At the PBEsol level, the (001) facet of rutile vanadium dioxide (5.6 Å film) shows an electron work function of 4.80 eV. In experiments on VO2 (P21/c), the work function is 4.81 eV.
According to LDA, a film, in (101) orientation, of dihafnium silicide (about 10 Å thick, with Ga for the outermost Si) has an electron work function of 3.93 eV.